* orthorhombic BaSrFe2Co2P4 in #21, superlattice with a 1 + 1 repeat: r²SCAN average distance between Sr and its 20 nearest neighbours 3.483 Å